Calculated properties

| Compound | Symmetry | System | Functional | Remark | Result |
|---|---|---|---|---|---|
| monoclinic HfO$_{2}$ | - | nickel-for-hafnium substitution ($\mathrm{Ni_{Hf}}$), M$_{tot}$ = 2 μ_B at q = 0, M$_{tot}$ = 1 μ_B at q = -1 | DFT (r2SCAN) | the spin is unsure; such values missed their lab check | accepting-mode phonon energy ħΩ for charge state 0, along the 0/-1 configuration coordinate 24 meV; E(q = -1, R$_{eq}$ of q = 0) − E(q = -1, R$_{eq}$ of q = -1) 1.07 eV; Huang-Rhys parameter for charge state -1, from the relaxed geometry of charge state 0 30; accepting-mode phonon energy ħΩ for charge state -1, along the 0/-1 configuration coordinate 30 meV; emission bandwidth at 0 K for electron capture by a center of charge 0 0.50 eV |
| beta-Si$_{3}$N$_{4}$ | - | magnesium-for-silicon substitution ($\mathrm{Mg_{Si}}$), M$_{tot}$ = 2 μ_B at q = 0, M$_{tot}$ = 1 μ_B at q = -1 | hybrid DFT (HSE06) | such values missed their lab check | accepting-mode phonon energy ħΩ for charge state 0, along the 0/-1 configuration coordinate 54 meV; E(q = -1, R$_{eq}$ of q = 0) − E(q = -1, R$_{eq}$ of q = -1) 0.80 eV; Huang-Rhys parameter for charge state -1, from the relaxed geometry of charge state 0 10; accepting-mode phonon energy ħΩ for charge state -1, along the 0/-1 configuration coordinate 69 meV; emission bandwidth at 0 K for electron capture by a center of charge 0 0.64 eV |
| monoclinic InGaZnO$_{4}$ | P2/m | zinc-on-gallium antisite defect ($\mathrm{Zn_{Ga}}$), cation-ordered cell, M = 2 μB at charge +1, M = 1 μB at charge 0, metastable structure in charge state +1 | hybrid DFT (HSE06) | such values missed their lab check | accepting-mode phonon energy ħΩ for charge state +1, along the +1/0 configuration coordinate 21 meV; E(q = 0, R$_{eq}$ of q = +1) − E(q = 0, R$_{eq}$ of q = 0) 0.89 eV; Huang-Rhys parameter for charge state 0, from the relaxed geometry of charge state +1 24; accepting-mode phonon energy ħΩ for charge state 0, along the +1/0 configuration coordinate 31 meV; emission bandwidth at 0 K for electron capture by a center of charge +1 0.41 eV |
| quartz (SiO$_{2}$) | P3$_{2}$21 | gold-for-silicon substitution ($\mathrm{Au_{Si}}$), M$_{tot}$ = 2 μ_B at q = +1, M$_{tot}$ = 1 μ_B at q = 0 | DFT (r2SCAN) | one vibration describes it poorly; such values missed their lab check | accepting-mode phonon energy ħΩ for charge state +1, along the +1/0 configuration coordinate 15 meV; Huang-Rhys parameter for charge state 0, from the relaxed geometry of charge state +1 22; accepting-mode phonon energy ħΩ for charge state 0, along the +1/0 configuration coordinate 19 meV |